Computed values

gaseous Ru(CO)4 (name: tetracarbonylruthenium) was studied in binary-encounter-Bethe (BEB) theory on Hartree-Fock orbitals with an ωB97M-V threshold (remark: not checked against measurements; Hartree-Fock's electronic state may differ from DFT's), where its σ_ion (total, electron impact, 70 eV) equals 15.0 Å², its σ_ion (total, electron impact, 100 eV) equals 15.3 Å², its σ_ion (total, electron impact, 200 eV) equals 13.1 Å², its σ_ion (total, electron impact, 500 eV) equals 8.21 Å² and its σ_ion (total, electron impact, 1000 eV) equals 5.11 Å².
Within binary-encounter-Bethe (BEB) theory on Hartree-Fock orbitals with an ωB97M-V threshold, gaseous BCl(NH2) (name: amidochloroboron) (remark: not checked against measurements) is found to have a σ_ion (total, electron impact, 70 eV) of 7.50 Å², a σ_ion (total, electron impact, 100 eV) of 7.25 Å², a σ_ion (total, electron impact, 200 eV) of 5.68 Å², a σ_ion (total, electron impact, 500 eV) of 3.30 Å² and a σ_ion (total, electron impact, 1000 eV) of 1.99 Å².
gaseous ReOF (name: fluorooxorhenium) was studied in binary-encounter-Bethe (BEB) theory on Hartree-Fock orbitals with an ωB97M-V threshold (remark: not checked against measurements; Hartree-Fock's electronic state may differ from DFT's), where its σ_ion (total, electron impact, 70 eV) equals 6.69 Å², its σ_ion (total, electron impact, 100 eV) equals 6.82 Å², its σ_ion (total, electron impact, 200 eV) equals 5.87 Å², its σ_ion (total, electron impact, 500 eV) equals 3.70 Å² and its σ_ion (total, electron impact, 1000 eV) equals 2.31 Å².
Within binary-encounter-Bethe (BEB) theory on Hartree-Fock orbitals with an ωB97M-V threshold, gaseous GeCl2(NEtMe) (name: dichloro(ethylmethylamido)germanium) (remark: not checked against measurements; its ionization threshold is unsure) is found to have a σ_ion (total, electron impact, 70 eV) of 19.0 Å², a σ_ion (total, electron impact, 100 eV) of 18.4 Å², a σ_ion (total, electron impact, 200 eV) of 14.4 Å², a σ_ion (total, electron impact, 500 eV) of 8.35 Å² and a σ_ion (total, electron impact, 1000 eV) of 5.03 Å².
Within binary-encounter-Bethe (BEB) theory on Hartree-Fock orbitals with an ωB97M-V threshold, gaseous AsH2 (name: arsenic dihydride) (remark: not checked against measurements) is found to have a σ_ion (total, electron impact, 70 eV) of 4.97 Å², a σ_ion (total, electron impact, 100 eV) of 4.53 Å², a σ_ion (total, electron impact, 200 eV) of 3.27 Å², a σ_ion (total, electron impact, 500 eV) of 1.78 Å² and a σ_ion (total, electron impact, 1000 eV) of 1.05 Å².
gaseous HfCl3(NC4H8) (name: trichloro(pyrrolidino)hafnium) was studied in binary-encounter-Bethe (BEB) theory on Hartree-Fock orbitals with an ωB97M-V threshold (remark: not checked against measurements; Hartree-Fock's electronic state may differ from DFT's), where its σ_ion (total, electron impact, 70 eV) equals 23.8 Å², its σ_ion (total, electron impact, 100 eV) equals 23.2 Å², its σ_ion (total, electron impact, 200 eV) equals 18.4 Å², its σ_ion (total, electron impact, 500 eV) equals 10.8 Å² and its σ_ion (total, electron impact, 1000 eV) equals 6.53 Å².
Within binary-encounter-Bethe (BEB) theory on Hartree-Fock orbitals with an ωB97M-V threshold, gaseous Cu(NH2)2 (name: diamidocopper) (remark: not checked against measurements; its ionization threshold is unsure; Hartree-Fock's electronic state may differ from DFT's) is found to have a σ_ion (total, electron impact, 70 eV) of 8.31 Å², a σ_ion (total, electron impact, 100 eV) of 8.30 Å², a σ_ion (total, electron impact, 200 eV) of 7.05 Å², a σ_ion (total, electron impact, 500 eV) of 4.51 Å² and a σ_ion (total, electron impact, 1000 eV) of 2.86 Å².
Within binary-encounter-Bethe (BEB) theory on Hartree-Fock orbitals with an ωB97M-V threshold, gaseous InCl2(SMe) (name: dichloro(methanethiolato)indium) (remark: not checked against measurements) is found to have a σ_ion (total, electron impact, 70 eV) of 15.8 Å², a σ_ion (total, electron impact, 100 eV) of 15.3 Å², a σ_ion (total, electron impact, 200 eV) of 12.1 Å², a σ_ion (total, electron impact, 500 eV) of 7.11 Å² and a σ_ion (total, electron impact, 1000 eV) of 4.33 Å².
gaseous TeBr(NH2) (name: amidobromotellurium) was studied in binary-encounter-Bethe (BEB) theory on Hartree-Fock orbitals with an ωB97M-V threshold (remark: not checked against measurements), where its σ_ion (total, electron impact, 70 eV) equals 11.4 Å², its σ_ion (total, electron impact, 100 eV) equals 10.7 Å², its σ_ion (total, electron impact, 200 eV) equals 7.99 Å², its σ_ion (total, electron impact, 500 eV) equals 4.49 Å² and its σ_ion (total, electron impact, 1000 eV) equals 2.67 Å².
Within binary-encounter-Bethe (BEB) theory on Hartree-Fock orbitals with an ωB97M-V threshold, gaseous TeMeBr (name: bromo(methyl)tellurium) (remark: not checked against measurements) is found to have a σ_ion (total, electron impact, 70 eV) of 12.1 Å², a σ_ion (total, electron impact, 100 eV) of 11.2 Å², a σ_ion (total, electron impact, 200 eV) of 8.31 Å², a σ_ion (total, electron impact, 500 eV) of 4.62 Å² and a σ_ion (total, electron impact, 1000 eV) of 2.74 Å².
gaseous MoCl(CO)4 (name: tetracarbonylchloromolybdenum) was studied in binary-encounter-Bethe (BEB) theory on Hartree-Fock orbitals with an ωB97M-V threshold (remark: not checked against measurements; Hartree-Fock's electronic state may differ from DFT's), where its σ_ion (total, electron impact, 70 eV) equals 17.3 Å², its σ_ion (total, electron impact, 100 eV) equals 17.4 Å², its σ_ion (total, electron impact, 200 eV) equals 14.6 Å², its σ_ion (total, electron impact, 500 eV) equals 8.98 Å² and its σ_ion (total, electron impact, 1000 eV) equals 5.55 Å².
gaseous SrI2 (name: strontium diiodide) was studied in binary-encounter-Bethe (BEB) theory on Hartree-Fock orbitals with an ωB97M-V threshold (remark: not checked against measurements), where its σ_ion (total, electron impact, 70 eV) equals 15.0 Å², its σ_ion (total, electron impact, 100 eV) equals 13.3 Å², its σ_ion (total, electron impact, 200 eV) equals 9.31 Å², its σ_ion (total, electron impact, 500 eV) equals 4.96 Å² and its σ_ion (total, electron impact, 1000 eV) equals 2.89 Å².